Compound	Case	Method	Remark	Base-10 logarithm of the per-site net rate in s⁻¹ at 150 °C, assuming no competing reactions	Base-10 logarithm of the per-site net rate in s⁻¹ at 250 °C, assuming no competing reactions	Base-10 logarithm of the per-site net rate in s⁻¹ at 350 °C, assuming no competing reactions
OH-terminated amorphous HfO2 (6.7 OH nm⁻²)	reaction O-H* + Hf(NMe2)4 → O-Hf(NMe2)3* + HNMe2 (Hf(NMe2)4 = tetrakis(dimethylamido)hafnium) at a full inhibitor layer of butanoic acid (bound by nPrCOOH + OH* → C4H7O2* + H2O; 5.0 per nm²), less one molecule per cell,, 1.19 nm² cell, gas at 10 Pa	transition-state theory on ωB97M-V//r2SCAN+rVV10	not checked against measurements; a surface atom is drawn up, over an unknown barrier; an unconfirmed saddle; one patch of a glass that a learned potential made; the top may be a constrained point on the way into the layer; with estimated vibrations	-9.5	-8.9	-8.4